Computed values

Compound; Symmetry; System; Method; Remark; Formation energy E_f [eV]
RbGeSbBr6; P312; neutral point defect F(i), 27-atom supercell, referenced to the pure elements; PBEsol; -; -0.19
ZnPo; F-43m; neutral point defect Po(Zn), 32-atom simulation cell, Po-rich chemical potentials; BEEF-vdW; doubtful: it includes the strain energy of another functional's geometry; 1.98
Cd4RbP2As; R-3m; neutral point defect H(i), 32-atom supercell, referenced to the pure elements; BEEF-vdW; doubtful: it includes the strain energy of another functional's geometry; 0.82
Zn7SeTe6; R3m; neutral point defect Se(Te) (site 5 of 6), 42-atom supercell, referenced to the pure elements; HSE06; doubtful: it includes the strain energy of another functional's geometry; -0.56